- LaBiAl2O6 [P42/mcm], -1% biaxial strain in the (001) plane: HSE06@PBE calculated band gap 4.15 eV
- rhombohedral B<sub>2</sub>NP [R3m, #160], -1% (0001) biaxial strain: B3LYP calculated band gap 1.74 eV